formula & system & functional & remark & avg. bond length (stretching bonds) [Å] \\
\hline
a-SiO$_2$ terminated by OH at an areal density of 4.1 nm⁻² & band of the O-H stretch of hydrogen-bonded OH bonded to Si (one mode per cell) at the reacting site before the step O-H* + (O)2HfCl2* → (O)3HfCl* + HCl (earlier: HfCl4 binds at O-H and loses Cl as HCl, then the grafted group loses Cl as HCl to another O-H), in-plane cell area of 1.5 nm² & rev-vdW-DF2 & one small patch, and a learned potential made the glass & 0.981 \\
adsorbate-free Si(001)-(2x1) & band of the antisymmetric Si-H stretch of SiH2 bonded to Si (one mode per cell) at the reacting site after the step Si2H6(g) → Si2H5* + H* (at the two atoms of one dimer (bare Si and bare Si)), in-plane cell area of 2.4 nm² & PBEsol & the product may have lower forms & 1.502 \\